DFT results

Na2SiS3 in Cmc21; r²SCAN; minimum optical phonon frequency ω$_{min}$ at the Γ point (imaginary modes negative) 72.69 cm-1; one-third of the trace of the high-frequency dielectric tensor 3.517; static refractive index n(0) averaged over directions 1.875
TiCu$_3$In$_4$ in P4/mmm, tetragonal; rVV10 (remark: doubtful: it includes the strain energy of another functional's geometry); E$_{form}$ 0.1 eV/atom
Na$_2$RhO$_2$F in P$\bar{3}$m1, trigonal; PET-OMat-S (machine-learned potential) (remark: without LO-TO splitting); highest optical phonon frequency at Γ 492 cm-1
Ti2Ag in I4/mmm; MS-B86bl; V/N 17 Å^3/atom
Hf$_2$TiNbN$_4$ in P2/m, monoclinic; MACE-MPA-0 (machine-learned potential); shear modulus (VRH average) 119.9 GPa; Young's modulus E in the Hill approximation 313.3 GPa; Poisson's ratio ν$_H$ in the Hill approximation 0.307; polycrystalline longitudinal sound velocity 6.423 km s⁻¹; v$_t$ (polycrystal) 3.390 km s⁻¹; θ$_D$^el 507.0 K
LiCaRuGa3 in R3m, +1.5% biaxial strain in the (0001) plane, other dimensions held; PBEsol; minimum optical phonon frequency ω$_{min}$ at the Γ point (imaginary modes negative) 105.3 cm-1
Ti$_4$Pt$_4$Pb$_3$Si in Amm2, orthorhombic; PBEsol (remark: doubtful); effective mass of electrons 1.17 m₀
stannite Cu$_2$HgSiTe$_4$ in I$\bar{4}$2m, tetragonal, +1.6% axial strain along [100] at fixed cross-section; PBE0+SOC; computed VBM–CBM gap 1.2 eV
TaTiC$_2$ in Pmmn, orthorhombic; r²SCAN; density 9.856 g/cm³; average distance from each atom to its closest neighbor 2.185 angstrom; cell parameter a 3.113 angstrom; lattice parameter b 4.405 angstrom; cell parameter along the c axis 6.213 angstrom; average nearest-neighbor distance at the 6-coordinate Ta site 2.208 angstrom
CuAgGaBO$_4$ in I$\bar{4}$, tetragonal; PBEsol; V/N 10 Å^3/atom
Cd$_2$HgS$_2$Te in Imm2, orthorhombic; LDA (remark: doubtful: the gap is so narrow that the bands may be crossed or inverted); computed E$_g$^dir 0.105 eV
MgY$_2$Te$_4$ in R$\bar{3}$m, rhombohedral; DD-RSH-CAM; computed E$_g$^dir 2.848 eV